Computed values

[r2SCAN meta-GGA] RhNiMg2 (space group Fm-3m): elastic constant (C11) = 167 GPa, elastic constant (C12) = 88.3 GPa, elastic constant (C44) = 80.8 GPa
[r2SCAN+U] V2LuO6 (space group P-1): electrons per atom (filled shells, Lu 5d) = 1.1, band centre from the valence band top (filled shells, Lu 5d) = -4.40 eV, electrons per atom (filled shells, Lu 4f) = 14, band centre from the valence band top (filled shells, Lu 4f) = -3.15 eV, electrons per atom (filled shells, V 3d) = 2.9, band centre from the valence band top (filled shells, V 3d) = -4.47 eV
[r2SCAN meta-GGA] InPt2Ti2 (space group P42/mnm): nearest neighbours (Ti–Pt) = 2.63 Å, nearest neighbours (Pt–In) = 2.85 Å
[r2SCAN+rVV10 shifted to the HSE06 gap] Bi3YO4Cl4 (space group Pmm2): refractive index at 589 nm (along a) = 2.35, refractive index at 589 nm (along b) = 2.36, refractive index at 589 nm (along c) = 2.22
[r2SCAN+rVV10] ScAg3Y2Te6 (space group C2/m): mean Bader basin volume (Ag) = 21.0 Å³, mean Bader basin volume (Y) = 16.3 Å³, mean Bader basin volume (Sc) = 12.2 Å³, mean Bader basin volume (Te) = 37.8 Å³
[r2SCAN with spin–orbit coupling] LaTiTaO6 (space group Pna21): valence spin splitting = 1 meV, conduction spin splitting = 0.00 meV
[r2SCAN+rVV10 shifted to the HSE06 gap] Sr3Mn2Cu2Sb4 (space group P-3m1): refractive index at 589 nm (across c) = 4.35, refractive index at 589 nm (along c) = 4.21
[r2SCAN+U] SnPuNa2Cl8 (space group P2/m): electrons per atom (filled shells, Pu 6d) = 1.7, electrons per atom (filled shells, Pu 5f) = 5.2, band centre from the valence band top (filled shells, Pu 5f) = -1.03 eV, electrons per atom (filled shells, Sn 5s) = 1.5, band centre from the valence band top (filled shells, Sn 5s) = -5.93 eV, electrons per atom (filled shells, Sn 5p) = 1.5
[r2SCAN meta-GGA] ReRb3H8 (space group I-42m): mean Bader basin volume (Rb) = 28.1 Å³, mean Bader basin volume (Re) = 16.3 Å³, mean Bader basin volume (H) = 9.7 Å³
[r2SCAN meta-GGA] BaZnSe2O8 (space group R-3): volume = 13.8 Å³/atom
[r2SCAN meta-GGA] Sc8Fe2Pd (space group C2/m): electrons per atom (filled shells, Sc 3d) = 1.9, band centre from the Fermi level (filled shells, Sc 3d) = -1.41 eV, electrons per atom (filled shells, Fe 3d) = 6.9, band centre from the Fermi level (filled shells, Fe 3d) = -2.02 eV, electrons per atom (filled shells, Pd 4d) = 9.3, band centre from the Fermi level (filled shells, Pd 4d) = -3.63 eV
[r2SCAN+rVV10 shifted to the HSE06 gap] SnBa3P4 (space group Pnma): refractive index at 589 nm (along a) = 3.79, refractive index at 589 nm (along b) = 2.71, refractive index at 589 nm (along c) = 3.57
[r2SCAN+rVV10 shifted to the HSE06 gap] Rb2PrDyTe4 (space group P2/m) (remark: 4f levels left out): theoretical onset above band gap = 0.72 eV, onset of direct absorption at 10 per μm = 2.78 eV, direct absorption at 589 nm = 0.11 per μm, efficiency of an ideal solar cell 0.5 μm thick by direct absorption = 9.9 %
[r2SCAN+rVV10] LiNa2Sb (space group P63/mmc): quadrupole coupling size (Li) = 0.230 MHz, highest NQR line (Li) = 0.115 MHz, field gradient Vzz (Sb) = 7.07 ×10²¹ V/m², field gradient's asymmetry (Sb) = 0.00, quadrupole coupling size (Sb) = 92.8 MHz, highest NQR line (Sb) = 27.8 MHz
[r2SCAN meta-GGA] CuPt9Sb2 (space group P4/mmm): quadrupole coupling size (Sb) = 10.5 MHz, highest NQR line (Sb) = 3.15 MHz
[r2SCAN+rVV10] AuAgRb4P2 (space group C2/m): nearest neighbours (Au–P) = 2.41 Å, nearest neighbours (Ag–P) = 2.44 Å, nearest neighbours (Rb–P) = 3.45 Å